Calculated properties

PBEsol gives orthorhombic Ta₃Cr₂NbC₆ (Pmm2, No. 25) an average distance between Cr and its 6 nearest neighbours of 2.151 angstrom.

PBEsol predicts that a (110)-oriented tetragonal YSc₂N₃ surface (I4/mmm, No. 139) (thickness t = 6.9 Å) has a conduction band minimum below the vacuum level of 3.17 eV.

rev-vdW-DF2 predicts that a neutral iodine-site vacancy (V_I) in CdCl2-type nickel iodide (R3̄m, No. 166) (24-atom supercell) has a calculated occupied-unoccupied gap of 0.000 eV.

PBE predicts that a (100)-oriented tetragonal ordered Ga₀.₈Al₀.₂P surface (I4̄, No. 82) (thickness t = 4.4 Å) has a specific surface energy of 1.21 J/m^2.

PW91 predicts that a (112̄0)-oriented trigonal BeZn₂S₂Se surface (P3m1, No. 156) (thickness t = 5.6 Å) has a calculated Eg of 2.26 eV.

PBE predicts that a nanosheet of Pb₃Bi₅SbTe₁₂ has an orientationally averaged effective hole mass (harmonic average) of 0.849 m0.

LDA predicts that trigonal ordered PtSe₁.₅Te₀.₅ (P3m1, No. 156) has a N(E) within ~0.2 eV of EF of 0.326 states/eV per atom.

PBE predicts that a neutral tellurium-site vacancy (V_Te) (next to 3 W) in trigonal TaW₃S₆Te₂ (P3m1, No. 156) (36-atom host supercell, chemical potentials taken from the elemental phases) (remark: doubtful: it includes the strain energy of another functional's geometry) has a formation energy of 0.55 eV.

r2SCAN gives tungsten on the hafnium site (W_Hf) in trigonal HfTi₂N₃ (P3̄m1, No. 164) (1 of 4 replaced) a N(E) within ~0.4 eV of EF of 0.394 states/eV per atom.

PBE gives a neutral scandium-site vacancy (V_Sc) in rhombohedral ScIn₂GaO₆ (R3, No. 146) (40-atom host supercell, chemical potentials taken from the elemental phases) a formation energy of 13.07 eV.

r2SCAN+rVV10 predicts that a nanosheet of monoclinic TaSn₃Se₈ (P2/m, No. 10) (2 ML) has a N(E) within ~0.2 eV of EF of 0.151 states/eV per atom.

LDA predicts that W substituting for Ta in KNaTa2O6 (P4/mmm) (1 in 6) (remark: doubtful: it includes the strain energy of another functional's geometry) has a ΔE_sub of 2.70 eV.